With DFT-PBEsol, we obtain for ordered ZrTe₀.₇₅Se₀.₂₅ [Pm, monoclinic] (remark: doubtful: the cell and its end members may not have kept one structure) an energy of mixing from ZrTe and ZrSe in the Pnma structure of 33.02 meV/atom.